Simulation summary

| Crystal | Symmetry | Case | Functional | Remark | Result | lab value |
|---|---|---|---|---|---|---|
| CsHg2GaSe4 | I222 | (001) surface, 13.7 Å film | SG4 | - | calculated min. direct gap 1.665 eV | - |
| CsCl-type CsH | Pm-3m | (110) surface, 13.1 Å film | PBEsol | - | calculated min. direct gap 2.568 eV | CsH (Fm-3m): band gap 4.4 eV (at zero pressure) |
| BaCa3Ge2 | No. 26 | - | HSE12+SOC | - | calculated min. direct gap 0.852 eV; m_h* (harmonic average over directions) 0.334 m₀ | - |
| Li4SeO5 | C2/c | (001) surface, 7.8 Å film | HSE12s | - | calculated min. direct gap 5.423 eV | - |
| InGaAl2P4(100) surface | No. 121 | 11.1 Å slab | HSE12 | - | calculated min. direct gap 2.234 eV | - |
| Ba4P2O(110) surface | No. 64 | 9.7 Å slab | HISS+SOC | - | calculated min. direct gap 1.559 eV | - |
| Al2TeSe4(101) surface | No. 87 | 9.7 Å slab | HSEsol | - | calculated min. direct gap 2.437 eV | - |
| CsRbTlSb(010) surface | No. 44 | 12.4 Å slab | HSEsol | - | calculated min. direct gap 0.570 eV | - |
| MgAs2O6 | No. 162 | - | SCAN+rVV10 | - | calculated min. direct gap 4.104 eV | - |
| InAl3P3Sb(11-20) surface | No. 160 | 6.1 Å slab | r²SCAN | - | calculated min. direct gap 0.453 eV | - |
| MgCdSSe(110) surface | No. 123 | 13.6 Å slab | HISS | - | calculated min. direct gap 2.051 eV | - |
| SnSe5 | No. 12 | free-standing 2D crystal, 1L | rVV10 | - | calculated min. direct gap 0.873 eV | - |
| InSnTe | No. 166 | free-standing 2D crystal, N = 2 layers | LDA | doubtful: the gap is so narrow that the bands may be crossed or inverted | calculated min. direct gap 0.046 eV | - |
| hexalithium uranate(10-11) surface | No. 166 | 15.5 Å slab | HSEsol | - | calculated min. direct gap 4.126 eV | - |
| InGa3AlSb5 | No. 8 | - | GAM | - | calculated min. direct gap 0.195 eV | - |
| BaH4O2Br2(001) surface | No. 15 | 7.6 Å slab | HSE12s | - | calculated min. direct gap 5.668 eV | - |